Calculated properties

Task: estimate the ωB97M-V/SMD//B3LYP-D4 with 12 explicit outer waters result for the formation of [Ba(OH)(H₂O)₇]⁺(aq) from [Ba(H₂O)₉]²⁺(aq) with release of H⁺ and H₂O into solution (remark: this method missed its lab check; the method's mean absolute error on like measurements is 1.6 log units).
Answer: pKa at 25 °C 14.7 and standard Gibbs energy of reaction at 25 °C 84.1 kJ/mol

Task: estimate the r2SCAN-D4/SMD//B3LYP-D4 with no outer waters and a literature proton hydration energy result for [In(C₂H₇O₇P₂)(H₂O)₄]2+ = [In(C₂H₆O₇P₂)(H₂O)₄]+ + H+ (aqueous) (ligand, in any protonation state: 1-hydroxyethane-1,1-diphosphonate) (remark: the same calculation in ωB97M-V/SMD missed its lab check; the method's mean absolute error on like measurements is 4.0 log units).
Answer: pKa at 25 °C -5.0

Task: estimate the ωB97M-V/SMD//B3LYP-D4 with no outer waters and a literature proton hydration energy result for the ionization of [ZrCl(OH)₃(H₂O)₂] in water to its conjugate base [ZrCl(OH)₄(H₂O)]⁻ and H⁺ (remark: this method missed its lab check; the method's mean absolute error on like measurements is 4.1 log units).
Answer: pKa at 25 °C 6.2 and standard Gibbs energy of reaction at 25 °C 35.4 kJ/mol

Task: estimate the ωB97M-V/C-PCM//B3LYP-D4 with no outer waters and a literature proton hydration energy result for the aqueous equilibrium [MnF3(H2O)3]⁻ ⇌ [MnF3(OH)]²⁻ + 2 H2O + H⁺ (remark: the same calculation in ωB97M-V/SMD missed its lab check).
Answer: pKa at 25 °C 12.4

Task: estimate the ωB97M-V/SMD//B3LYP-D4 with no outer waters and a literature proton hydration energy result for the aqueous-phase conversion of [Co(C₆H₅O₂)(H₂O)₄]⁺ to [Co(C₆H₄O₂)(H₂O)₄] with release of H⁺ (ligand, in any protonation state: catecholate) (remark: this method missed its lab check; the method's mean absolute error on like measurements is 4.1 log units).
Answer: pKa at 25 °C 6.1 and standard Gibbs energy of reaction at 25 °C 34.6 kJ/mol

Q: What does ωB97M-V/SMD//B3LYP-D4 with 12 explicit outer waters plus a DLPNO-CCSD(T) correction found without them give for the aqueous equilibrium C7H6O2 ⇌ C7H5O2⁻ + H⁺ (ligand, in any protonation state: benzoate) (remark: the method's mean absolute error on like measurements is 1.0 log units)?
A: The pKa at 25 °C is 4.3.

Q: What does PBE0-D3(BJ)/SMD//B3LYP-D4 with 12 explicit outer waters give for the acid dissociation C₁₀H₁₇N₂O₈⁺ ⇌ C₁₀H₁₆N₂O₈ + H⁺ in water (ligand, in any protonation state: ethylenediaminetetraacetate) (remark: the method's mean absolute error on like measurements is 1.6 log units)?
A: The pKa at 25 °C is 2.3.

Task: estimate the r2SCAN-D4/SMD//B3LYP-D4 with 12 explicit outer waters result for the aqueous equilibrium [Cu(CH2N5)(H2O)] ⇌ [Cu(CH2N5)(OH)]⁻ + H⁺ (ligand, in any protonation state: 5-aminotetrazolate) (remark: the same calculation in ωB97M-V/SMD missed its lab check; the method's mean absolute error on like measurements is 2.6 log units).
Answer: pKa at 25 °C 5.6

Task: estimate the PBE0-D3(BJ)/SMD//B3LYP-D4 with no outer waters and a literature proton hydration energy result for the aqueous-phase reaction WO₂(OH)₂(H₂O)₂ → WO₃(OH)⁻ + 2 H₂O + H⁺ (remark: the same calculation in ωB97M-V/SMD missed its lab check; the method's mean absolute error on like measurements is 4.1 log units).
Answer: pKa at 25 °C 0.2

Q: What does ωB97M-V/C-PCM//B3LYP-D4 with no outer waters and a literature proton hydration energy give for the ionization of [VOF(OH)₂] in water to its conjugate base [VO₂F(OH)]⁻ and H⁺ (remark: the same calculation in ωB97M-V/SMD missed its lab check)?
A: The pKa at 25 °C is -1.5.

Q: What does DLPNO-CCSD(T)/CBS//B3LYP-D4 plus ωB97M-V/SMD solvation with no outer waters and a literature proton hydration energy give for the aqueous equilibrium [GeCl4(OH)(H2O)]⁻ ⇌ [GeCl4(OH)2]²⁻ + H⁺ (remark: the same calculation in ωB97M-V/SMD missed its lab check; the method's mean absolute error on like measurements is 4.4 log units)?
A: The pKa at 25 °C is 5.3.

Q: What does PBE0-D3(BJ)/SMD//B3LYP-D4 with no outer waters and a literature proton hydration energy give for the aqueous-phase conversion of [Ga(C₂O₄)(H₂O)₄]⁺ to [Ga(C₂O₄)(OH)(H₂O)₃] with release of H⁺ (ligand, in any protonation state: oxalate) (remark: the same calculation in ωB97M-V/SMD missed its lab check; the method's mean absolute error on like measurements is 4.1 log units)?
A: The pKa at 25 °C is 0.7.

Q: What does r2SCAN-D4/SMD//B3LYP-D4 with no outer waters and a literature proton hydration energy give for the ionization of [Ta(C₆H₄O₂)(OH)₃(H₂O)] in water to its conjugate base [TaO(C₆H₄O₂)(OH)₂(H₂O)]⁻ and H⁺ (ligand, in any protonation state: catecholate) (remark: the same calculation in ωB97M-V/SMD missed its lab check; the method's mean absolute error on like measurements is 4.0 log units)?
A: The pKa at 25 °C is 5.7.

Task: estimate the PBE0-D3(BJ)/SMD//B3LYP-D4 with 12 explicit outer waters result for the ionization of the monoanion [Ge(C₆H₅O₇)(OH)₂(H₂O)]⁻ to the dianion [Ge(C₆H₄O₇)(OH)₂(H₂O)]²⁻ and H⁺ in aqueous media (ligand, in any protonation state: citrate) (remark: the same calculation in ωB97M-V/SMD missed its lab check; the method's mean absolute error on like measurements is 2.2 log units).
Answer: pKa at 25 °C 6.6

Task: estimate the PBE0-D3(BJ)/SMD//B3LYP-D4 with no outer waters and a literature proton hydration energy result for the aqueous equilibrium [Sn(H2O)6]⁴⁺ ⇌ [Sn(OH)(H2O)5]³⁺ + H⁺ (remark: the same calculation in ωB97M-V/SMD missed its lab check; the method's mean absolute error on like measurements is 4.1 log units).
Answer: pKa at 25 °C -15.7

Q: What does LC-ωPBE-D3(BJ)/SMD//B3LYP-D4 with no outer waters and a literature proton hydration energy give for the aqueous equilibrium [WO(OH)(H2O)4]²⁺ ⇌ [WO(OH)2(H2O)3]⁺ + H⁺ (remark: the same calculation in ωB97M-V/SMD missed its lab check; the method's mean absolute error on like measurements is 4.1 log units)?
A: The pKa at 25 °C is -5.4.

Q: What does ωB97M-V/SMD//B3LYP-D4 with no outer waters and a literature proton hydration energy give for the ionization of [As(H₂PO₄)(OH)₂] in water to its conjugate base [As(HPO₄)(OH)₂]⁻ and H⁺ (ligand, in any protonation state: phosphate) (remark: this method missed its lab check; the method's mean absolute error on like measurements is 4.1 log units)?
A: The pKa at 25 °C is 0.4 and the standard Gibbs energy of reaction at 25 °C is 2.1 kJ/mol.

Task: estimate the r2SCAN-D4/SMD//B3LYP-D4 with no outer waters and a literature proton hydration energy result for the aqueous equilibrium [Ni(NH2OH)(H2O)5]²⁺ ⇌ [Ni(NH2O)(H2O)5]⁺ + H⁺ (ligand, in any protonation state: hydroxylamine) (remark: the same calculation in ωB97M-V/SMD missed its lab check; the method's mean absolute error on like measurements is 4.0 log units).
Answer: pKa at 25 °C 9.2

Task: estimate the ωB97M-V/SMD//B3LYP-D4 with 12 explicit outer waters plus a DLPNO-CCSD(T) correction found without them result for [Sn(C₃H₄N₂)(H₂O)₃]2+ = [Sn(C₃H₄N₂)(OH)(H₂O)₂]+ + H+ (aqueous) (ligand, in any protonation state: pyrazole) (remark: the same calculation in ωB97M-V/SMD missed its lab check; the method's mean absolute error on like measurements is 1.9 log units).
Answer: pKa at 25 °C 1.3

Task: estimate the ωB97M-V/SMD//B3LYP-D4 with 12 explicit outer waters result for [Pb(C₃H₄N₂)(H₂O)₃]2+ = [Pb(C₃H₄N₂)(OH)(H₂O)₂]+ + H+ (aqueous) (ligand, in any protonation state: imidazole) (remark: this method missed its lab check; the method's mean absolute error on like measurements is 1.6 log units).
Answer: pKa at 25 °C 8.0 and standard Gibbs energy of reaction at 25 °C 45.9 kJ/mol

Task: estimate the ωB97M-V/SMD//B3LYP-D4 with 12 explicit outer waters result for the aqueous equilibrium [Fe(C2HO4)(H2O)5]²⁺ ⇌ [Fe(C2O4)(H2O)4]⁺ + H2O + H⁺ (ligand, in any protonation state: oxalate) (remark: this method missed its lab check; the method's mean absolute error on like measurements is 1.6 log units).
Answer: pKa at 25 °C -2.2 and standard Gibbs energy of reaction at 25 °C -12.6 kJ/mol

Q: What does r2SCAN-D4/SMD//B3LYP-D4 with 12 explicit outer waters give for [Ni(C₃H₄N₂)(H₂O)₅]2+ = [Ni(C₃H₄N₂)(OH)(H₂O)₄]+ + H+ (aqueous) (ligand, in any protonation state: pyrazole) (remark: the same calculation in ωB97M-V/SMD missed its lab check; the method's mean absolute error on like measurements is 2.6 log units)?
A: The pKa at 25 °C is 6.0.

Task: estimate the PBE0-D3(BJ)/SMD//B3LYP-D4 with 12 explicit outer waters result for the aqueous equilibrium [Ta(C3H2O4)(OH)3(H2O)] ⇌ [TaO(C3H2O4)(OH)2(H2O)]⁻ + H⁺ (ligand, in any protonation state: malonate) (remark: the same calculation in ωB97M-V/SMD missed its lab check; the method's mean absolute error on like measurements is 2.2 log units).
Answer: pKa at 25 °C 1.7

Q: What does PBE0-D3(BJ)/SMD//B3LYP-D4 with 12 explicit outer waters give for the ionization of [RuO(OH)₄] in water to its conjugate base [RuO₃(OH)(H₂O)]⁻ and H⁺ (remark: the same calculation in ωB97M-V/SMD missed its lab check; the method's mean absolute error on like measurements is 2.2 log units; a structure keeps a stray imaginary mode)?
A: The pKa at 25 °C is 1.2.

Task: estimate the LC-ωPBE-D3(BJ)/SMD//B3LYP-D4 with no outer waters and a literature proton hydration energy result for the aqueous equilibrium [SeO2(OH)]⁻ ⇌ [SeO3]²⁻ + H⁺ (remark: the same calculation in ωB97M-V/SMD missed its lab check; the method's mean absolute error on like measurements is 4.1 log units).
Answer: pKa at 25 °C 16.4

Task: estimate the r2SCAN-D4/SMD//B3LYP-D4 with 12 explicit outer waters result for the ionization of the monoanion [VO(O₂)₂(H₂O)]⁻ to the dianion [VO(O₂)₂(OH)]²⁻ and H⁺ in aqueous media (ligand, in any protonation state: peroxide) (remark: the same calculation in ωB97M-V/SMD missed its lab check; the method's mean absolute error on like measurements is 2.6 log units).
Answer: pKa at 25 °C 8.0

Q: What does ωB97M-V/SMD//B3LYP-D4 with 12 explicit outer waters give for the ionization of [TaCl₂(OH)₃(H₂O)] in water to its conjugate base [TaCl₂(OH)₄]⁻ and H⁺ (remark: this method missed its lab check; the method's mean absolute error on like measurements is 1.6 log units)?
A: The pKa at 25 °C is 1.1 and the standard Gibbs energy of reaction at 25 °C is 6.1 kJ/mol.

Q: What does PBE0-D3(BJ)/SMD//B3LYP-D4 with 12 explicit outer waters give for aqueous dissociation ([Zn(NH₃)₃(H₂O)₃]^2+ = [Zn(NH₃)₃(OH)]^+ + 2 H₂O + H^+) (remark: the same calculation in ωB97M-V/SMD missed its lab check; the method's mean absolute error on like measurements is 2.2 log units)?
A: The pKa at 25 °C is 4.2.

Task: estimate the ωB97M-V/SMD//B3LYP-D4 with no outer waters and a literature proton hydration energy result for the ionization of [Ga(C₆H₅O₇)(H₂O)₃] in water to its conjugate base [Ga(C₆H₅O₇)(OH)(H₂O)₂]⁻ and H⁺ (ligand, in any protonation state: citrate) (remark: this method missed its lab check; the method's mean absolute error on like measurements is 4.1 log units).
Answer: pKa at 25 °C 1.7 and standard Gibbs energy of reaction at 25 °C 9.8 kJ/mol

Q: What does PBE0-D3(BJ)/SMD//B3LYP-D4 with 12 explicit outer waters give for the aqueous-phase reaction ZrF₃(OH)(H₂O)₄ → ZrF₃(OH)₂(H₂O)⁻ + 2 H₂O + H⁺ (remark: the same calculation in ωB97M-V/SMD missed its lab check; the method's mean absolute error on like measurements is 2.2 log units)?
A: The pKa at 25 °C is -0.4.

Q: What does r2SCAN-D4/SMD//B3LYP-D4 with 12 explicit outer waters give for the aqueous equilibrium [Ce(H2O)9]⁴⁺ ⇌ [Ce(OH)(H2O)7]³⁺ + H2O + H⁺ (remark: the same calculation in ωB97M-V/SMD missed its lab check; the method's mean absolute error on like measurements is 2.6 log units)?
A: The pKa at 25 °C is -1.2.

Q: What does ωB97M-V/SMD//B3LYP-D4 with 12 explicit outer waters give for the aqueous protolysis reaction [Fe(NH₃)₃(H₂O)₃]³⁺ ⇄ [Fe(NH₃)₃(OH)(H₂O)₂]²⁺ + H⁺ (remark: this method missed its lab check; the method's mean absolute error on like measurements is 1.6 log units)?
A: The pKa at 25 °C is 1.2 and the standard Gibbs energy of reaction at 25 °C is 6.6 kJ/mol.